Computed values

crystal & system & functional & remark & shortest bond length Si-H [Å] & longest bond length Si-H [Å] & bond length Si-N (to the surface) [Å] & height above the adsorbate-free surface's top heavy atom [Å] \\
\hline
bare AlN(10-10) & Si atom (in SiH3; bonded to 3 H, and to N of the surface) of the adsorbed product of the step SiH3(NiPr2) → SiH3* + NiPr2*, coverage 1.08 per nm² & r2SCAN+rVV10 & the product may have lower forms & 1.47 & 1.61 & 1.72 & 1.7 \\